Simulation summary

Calculations on the (001) surface of YNiAl3 (Pnma, No. 62) (15.8 Å film) with PBEsol yield a mean density of states in a window of roughly ±0.2 eV centred on EF of 0.443 states/eV per atom.

With PBEsol0, we obtain for a neutral vacancy on the strontium sublattice (V_Sr) (site 2 of 2) in Sr3MnN3 (Cmcm, No. 63) (28-atom cell) a calculated largest energy gap near the Fermi level of 0.743 eV, a calculated energy gap between occupied and unoccupied states of 0.743 eV, a total spin moment per cell of 0.000 μ_B and a maximum spin magnetic moment on a single atom of 1.823 μ_B.

Calculations on a nitrogen-on-oxygen substitution (N_O) (site 1 of 4) in MoInO4 (P2_1/c, No. 14) (1 in 32) with r2SCANh (remark: doubtful) yield a calculated largest energy gap near the Fermi level of 1.580 eV.

Calculations on the (110) surface of Au4Ag5 (I4/mmm, No. 139) (12.2 Å film) with WC (remark: doubtful: it includes the strain energy of another functional's geometry) yield a surface energy of 1.17 J/m².

With SevenNet-l3i5 (machine-learned potential), we obtain for Ti2Pt12ZnGa (I4/mmm, No. 139) a bulk elastic modulus of 215 GPa.

Calculations on the (001) surface of Pd5Al2 (C2/c, No. 15) (3.6 Å film) with PBEsol yield a calculated E_gap of 0.00 eV.

With HSE06, we obtain for a neutral oxygen interstitial defect (O_i) in ordered In0.75Al0.25N (Amm2, No. 38) (32-atom cell) a calculated largest energy gap near the Fermi level of 1.418 eV and a calculated energy gap between occupied and unoccupied states of 1.418 eV.

With r2SCAN, we obtain for the (001) surface of Zr2O (P4_2/mnm, No. 136) (8.1 Å film) a mean nearest-neighbour distance of 2.157 angstrom, a separation of the film's two opposite outermost atomic planes of 6.513 angstrom and a minimum nearest-neighbour distance of 2.073 angstrom.

With HSE03, we obtain for a two-dimensional (2D) nanosheet of Mg2NiBr6 (C2/m, No. 12) (2 layers) an average electron effective mass of 2.10 mₑ.

Calculations on a gallium-on-silver substitution (Ga_Ag) in PtAg3 (Pm-3m, No. 221) (1 in 24) with HSE06 yield a substitutional energy of -1.37 eV.

With SevenNet-l3i5 (machine-learned potential), we obtain for La2Ru3Ni (R-3m, No. 166) a modulus of rigidity (Hill average) of 10.08 GPa, an E_Hill of 29.46 GPa, a single-crystal elastic constant C11 of 156.6 GPa, a single-crystal elastic constant C12 of 151.6 GPa, a single-crystal elastic constant C13 of 100.8 GPa and a single-crystal elastic constant C33 of 141.6 GPa.

With r2SCAN+rVV10, we obtain for a two-dimensional (2D) nanosheet of CoI3 (R-3, No. 148) (2 layers) (remark: doubtful) an average electron effective mass of 6.81 mₑ.